Simulation summary

Compound  Functional  Remark  k_ex per path, adatom ↔ surface atom (T = 25 °C) [s⁻¹]  k_ex per path, adatom ↔ surface atom (T = 100 °C) [s⁻¹]  k_ex per path, adatom ↔ surface atom (T = 250 °C) [s⁻¹]  k_ex per path, adatom ↔ surface atom (T = 400 °C) [s⁻¹]
a single Cu adatom on one layer of pseudomorphic Ni on Cu(100)  transition-state theory on r2SCAN+rVV10 with PBEsol's prefactor  not checked against measurements; the added element's arrangement is assumed; the prefactor is assumed, and may be tenfold off  0.53  210  180000  7.9e+06